DFT results

crystal & space group & method & AFQMC cohesive energy [eV per atom] & correlation fraction of the cohesive energy (E_coh^corr/E_coh) [%] \\
\hline
NaYZn2F8 & I422 & AFQMC on cohesion (with the RPA's size correction) & 4.50 & 24 \\
Cs2PbCl6 & Fm-3m, No. 225 & AFQMC on cohesion (with the RPA's size correction) & 3.07 & 37.5 \\